Ru(0001) with a (2×2) overlayer of 0.25 ML O in hcp hollow sites, reaction Hf(NMe2)4 → Hf(NMe2)3* + NMe2* (Hf(NMe2)4 = tetrakis(dimethylamido)hafnium), A = 1.01 nm² per cell by r2SCAN+rVV10 (remark: not checked against measurements) -> reaction energy (from the separated reactants to the adsorbed products, with the surface annealed) -2.98 eV
bare Mo(110) facet, reaction MoO2Cl2 → MoOCl2* + O* (dissociative adsorption), A = 1.12 nm² per surface cell by rev-vdW-DF2//r2SCAN+rVV10 (remark: not checked against measurements; other bonds change too) -> reaction energy (from the separated reactants to the product) -4.96 eV